First-principles data

Q: What does DFT-PBEsol give for a Cd dopant on a Cu site (CdCu) in CuLaO3 [R-3c] (25% Cd substitution)?
A: The density of states N(E) averaged over approximately E_F ± 0.4 eV is 0.282 states/eV per atom.

Task: estimate the r²SCAN-L result for Y5ScP2As3Sb [Cm].
Answer: density of states N(E) averaged over approximately E_F ± 0.4 eV 0.108 states/eV per atom

Q: What does DFT-r2SCAN give for a Cu dopant on a Pt site (Cu_Pt) (next to 8 Pt and 4 V) in Pt6TiV [P4/mmm] (substitution level 1/24)?
A: The density of states N(E) averaged over approximately E_F ± 0.4 eV is 0.613 states/eV per atom, the spin polarisation of the electronic states near the Fermi level is 49.27 %, the total spin magnetic moment of the cell is 6.492 μ_B and the maximum local spin moment is 1.814 μ_B.

Task: estimate the DFT-r2SCAN result for a neutral Ga vacancy in ScV2Ga4 [I4/mmm] (28-atom cell).
Answer: density of states N(E) averaged over approximately E_F ± 0.4 eV 0.616 states/eV per atom

Task: estimate the DFT-r2SCAN result for a Bi dopant on an Au site (BiAu) in Au2Ti [I4/mmm] (substitution level 1/18).
Answer: density of states N(E) averaged over approximately E_F ± 0.4 eV 0.594 states/eV per atom, spin polarisation of the electronic states near the Fermi level 38.36 %, total spin magnetic moment of the cell 6.901 μ_B and maximum local spin moment 0.880 μ_B

Q: What does DFT (LDA) give for Ag3InMg2 [Cmmm]?
A: The density of states N(E) averaged over approximately E_F ± 0.4 eV is 0.253 states/eV per atom.

Q: What does rev-vdW-DF2 give for a Ti dopant on a vanadium site (Ti_V) in CoTa2V3 [R-3m] (substitution level 1/12)?
A: The density of states N(E) averaged over approximately E_F ± 0.4 eV is 1.082 states/eV per atom.

Q: What does HSEsol give for a neutral Ni-on-Pt antisite (next to 6 Ni and 6 Pt) in CoPt4Ni3 [C2/m] (24-atom cell)?
A: The density of states N(E) averaged over approximately E_F ± 0.4 eV is 0.300 states/eV per atom, the spin polarisation of the electronic states near the Fermi level is -11.12 %, the total spin magnetic moment of the cell is 18.38 μ_B and the maximum local spin moment is 2.229 μ_B.

Q: What does DFT-r2SCAN give for a neutral native In interstitial (In_i) in ordered In0.25Ga0.75As0.5Sb0.5 [Pmm2] (supercell size: 32 atoms)?
A: The density of states N(E) averaged over approximately E_F ± 0.4 eV is 0.178 states/eV per atom.

Q: What does DFT-HSE06 give for a vanadium dopant on a Zr site in NZn3Zr3 [Fd-3m] (substitution level 1/12)?
A: The density of states N(E) averaged over approximately E_F ± 0.4 eV is 0.482 states/eV per atom.

Q: What does DFT (LDA) give for a Zr dopant on a Ca site (ZrCa) in AlCa4Sn3 [C2/c] (substitution level 1/16)?
A: The density of states N(E) averaged over approximately E_F ± 0.4 eV is 0.365 states/eV per atom.

Q: What does DFT-PBEsol give for a neutral La vacancy (VLa) in LaMn2O7Sr2 [I4mm] (supercell size: 48 atoms) (remark: doubtful: the average over energy may be far from the value at the Fermi level itself, and can even change the other way)?
A: The density of states N(E) averaged over approximately E_F ± 0.4 eV is 0.125 states/eV per atom.

Q: What does DFT-HSE06 give for a Li dopant on an Ag site (LiAg) in AgTi3 [P4/nmm] (substitution level 1/8)?
A: The density of states N(E) averaged over approximately E_F ± 0.4 eV is 0.783 states/eV per atom.

Q: What does rVV10 give for neutral W on the S site (WS) in S2Se6TaW3 [Pmm2] (supercell size: 24 atoms)?
A: The density of states N(E) averaged over approximately E_F ± 0.4 eV is 0.128 states/eV per atom.

Q: What does DFT-HSE06 give for a neutral Ga vacancy (Vac_Ga) (7-fold site) in Ga6HfV6 [Immm] (supercell size: 26 atoms)?
A: The density of states N(E) averaged over approximately E_F ± 0.4 eV is 0.598 states/eV per atom.

Task: estimate the DFT-r2SCAN result for a Pb dopant on a Si site (PbSi) in Mn5Si3-type Si3Zr5 [P63/mcm] (16.7% Pb substitution).
Answer: density of states N(E) averaged over approximately E_F ± 0.4 eV 0.511 states/eV per atom

Q: What does mBEEF give for AgAl3Co2 [P4/mmm]?
A: The density of states N(E) averaged over approximately E_F ± 0.4 eV is 0.425 states/eV per atom.

Q: What does DFT-HSE06 give for Cl substituting for S in PtPS [P213] (1 in 16)?
A: The density of states N(E) averaged over approximately E_F ± 0.4 eV is 0.345 states/eV per atom.

Q: What does DFT-r2SCAN give for a vanadium dopant on a Ti site (site 2 of 2) in Ru2TaTi [Cmmm] (substitution level 1/6)?
A: The density of states N(E) averaged over approximately E_F ± 0.4 eV is 0.829 states/eV per atom.

Q: What does TASK give for a neutral Ta vacancy (VTa) (site 2 of 2) in Mo5Ta3 [P4/mmm] (supercell size: 32 atoms)?
A: The density of states N(E) averaged over approximately E_F ± 0.4 eV is 0.637 states/eV per atom.

Q: What does DFT-r2SCAN give for Ga substituting for Al in LaYAl2 [P4/mmm] (1 in 16)?
A: The density of states N(E) averaged over approximately E_F ± 0.4 eV is 0.458 states/eV per atom.

Q: What does DFT-r2SCAN give for neutral Ti on the Nb site (TiNb) in Nb2SbTi [P42/mmc] (supercell size: 32 atoms)?
A: The density of states N(E) averaged over approximately E_F ± 0.4 eV is 1.044 states/eV per atom.

Task: estimate the N12 result for Cu2AlFeS4 [I-4].
Answer: density of states N(E) averaged over approximately E_F ± 0.4 eV 0.542 states/eV per atom, spin polarisation of the electronic states near the Fermi level -9.05 % and maximum local spin moment 3.089 μ_B

Task: estimate the DFT-PBEsol result for Pb substituting for Zr (next to 6 C) in Zr8In2C3N3 [P-3m1] (1 in 24).
Answer: density of states N(E) averaged over approximately E_F ± 0.4 eV 0.311 states/eV per atom

Q: What does DFT-PBEsol give for ordered SnSi2.5Ge0.5C3 [R3m]?
A: The density of states N(E) averaged over approximately E_F ± 0.4 eV is 0.107 states/eV per atom, the isotropic shear modulus μ (Hill approximation) is 74.80 GPa, the Hill Young's modulus E_H is 194.0 GPa, the elastic stiffness coefficient c11 is 278.3 GPa, the elastic stiffness coefficient c12 is 68.50 GPa and the elastic stiffness coefficient c13 is 103.5 GPa.

Q: What does DFT-r2SCAN give for a neutral Al-on-Ti antisite (site 2 of 3) in Ti5Al2N3 [R-3m] (40-atom cell)?
A: The density of states N(E) averaged over approximately E_F ± 0.4 eV is 0.431 states/eV per atom.

Q: What does DFT-PBEsol give for BiY5Zn2 [I4/mcm]?
A: The density of states N(E) averaged over approximately E_F ± 0.4 eV is 0.946 states/eV per atom.

Task: estimate the DFT-PBEsol result for a neutral Au vacancy (next to 5 Au, 4 In and 1 Sn) in Au6In2Sn [C2/m] (27-atom cell).
Answer: density of states N(E) averaged over approximately E_F ± 0.4 eV 0.338 states/eV per atom

Q: What does vdW-DF3-opt1 give for L10 VIr [P4/mmm]?
A: The density of states N(E) averaged over approximately E_F ± 0.4 eV is 1.074 states/eV per atom.

Q: What does DFT-r2SCAN give for a neutral Pd vacancy (VPd) (site 1 of 3) in Ni4Pd3PtSi8 [Pm] (supercell size: 32 atoms)?
A: The density of states N(E) averaged over approximately E_F ± 0.4 eV is 0.270 states/eV per atom.

Task: estimate the DFT-r2SCAN result for a neutral N vacancy (next to 2 Mo and 4 Nb) in NbMoN2 [Pmma] (32-atom cell).
Answer: density of states N(E) averaged over approximately E_F ± 0.4 eV 0.415 states/eV per atom

Task: estimate the DFT-HSE06 result for neutral Y on the Zn site (YZn) in Si4Y3Zn2 [C2/m] (supercell size: 27 atoms).
Answer: density of states N(E) averaged over approximately E_F ± 0.4 eV 0.280 states/eV per atom